- zircon-type GdVO$_{4}$: r2SCAN+U shear elastic modulus 49 GPa, Young's modulus of elasticity 130 GPa
- Fe$_{23}$O$_{25}$ (space group P$\bar{1}$): r2SCAN+U shear elastic modulus 68 GPa, Young's modulus of elasticity 179 GPa; vs observed: Fe0.92O (alloy, wüstite, Fm-3m): shear modulus 46.1 GPa (single crystal, 298 K, Hill average from single-crystal moduli)
- L11 NiCu: GGA-PBEsol shear elastic modulus 85 GPa, Young's modulus of elasticity 223 GPa; vs observed: Cu0.5Ni0.5 (alloy, Fm-3m): Young's modulus 200 GPa (film, homogeneous annealed foil, (111) texture, in-plane, microtensile test)
- Ba$_{4}$Zr$_{3}$O$_{10}$ (space group I4/mmm): r²SCAN shear elastic modulus 77 GPa, Young's modulus of elasticity 195 GPa
- CuC$_{6}$H$_{10}$O$_{4}$N$_{2}$·2H$_{2}$O (space group P2$_{1}$): r2SCAN+rVV10 shear elastic modulus 11 GPa, Young's modulus of elasticity 28 GPa
- MgCoAs$_{2}$O$_{7}$ (space group P2$_{1}$/c): r2SCAN+U shear elastic modulus 49 GPa, Young's modulus of elasticity 127 GPa
- Mn$_{8}$Ge (space group I4/mmm): r²SCAN shear elastic modulus 51 GPa, Young's modulus of elasticity 126 GPa
- La$_{4}$Ni$_{3}$Ge (space group Pmm2): r²SCAN shear elastic modulus 16 GPa, Young's modulus of elasticity 45 GPa
- YZr$_{4}$O$_{9}$ (space group P1): r²SCAN shear elastic modulus 77 GPa, Young's modulus of elasticity 204 GPa
- Sc$_{3}$S$_{2}$ (space group R$\bar{3}$m), spin-unpolarized: r²SCAN shear elastic modulus 54.1 GPa, Young's modulus of elasticity 135 GPa
- Li$_{8}$TiO$_{6}$ (space group R$\bar{3}$): r²SCAN shear elastic modulus 76 GPa, Young's modulus of elasticity 186 GPa
- ScAl$_{2}$CON (space group R$\bar{3}$m): r²SCAN shear elastic modulus 135 GPa, Young's modulus of elasticity 327 GPa